{"formula": "NbSbO5", "sg": "P-1, #2", "xc": "r2SCAN", "V/N [Å3/atom]": 11.9}
{"formula": "TiTaCo", "sg": "I4mm, #107", "xc": "PBEsol", "formation energy from the elements [eV per atom]": -0.22}
{"formula": "LaMoN3", "sg": "R3c, #161", "case": "neutral N-site vacancy, nitrogen chemical potential at its upper limit", "xc": "PBEsol", "energy of formation [eV]": 0.49}
{"formula": "Ca2MgPd13Si2(115)", "sg": "P4mm, #99", "xc": "r2SCAN", "surface energy γ [J/m^2]": 1.36}
{"formula": "CsTi9Sn3Bi4", "sg": "P-6m2, #187", "xc": "r2SCAN+rVV10", "shear modulus [GPa]": 18, "E-modulus [GPa]": 46}
{"formula": "Mg6CdMnGa8Al8O32", "sg": "P1", "xc": "PBE0", "remark": "the magnetic order is undecided", "largest local moment [Bohr magnetons]": 4.16, "spontaneous magnetization [T]": 0.11}
{"formula": "C54 TiGe2", "sg": "Fddd", "case": "(311) surface", "xc": "PET-MAD", "MLIP molecular adsorption energy of H2 (MLIP-relaxed structures) [eV]": -0.51}
{"formula": "Na3Li3Sb2", "sg": "P-4m2", "case": "(112) surface", "xc": "r2SCAN+rVV10", "surface energy γ [J/m^2]": 0.56}
{"formula": "Ba4Zn4Ge19", "sg": "R3c, #161", "xc": "r2SCAN", "net magnetic moment μ [μB per atom]": 0.00}
{"formula": "Bi3AsO6(100)", "sg": "P-1, #2", "case": "against: water", "xc": "r2SCAN+rVV10", "semilocal ionisation potential IP = E_vac − E_V [eV]": 5.43, "CBM depth below vacuum (semi-local functional) [eV]": 2.72}
{"formula": "Rb3Sc8S12(101)", "sg": "C2/m, #12", "xc": "r2SCAN+rVV10", "WF [eV]": 2.80}
{"formula": "GaTaW11Se6S18", "sg": "P63/mcm, #193", "xc": "r2SCAN+rVV10", "crystal density [g cm⁻³]": 7.43, "energy relative to competing phases [meV/atom]": 37, "cohesion energy [eV per atom]": 5.56}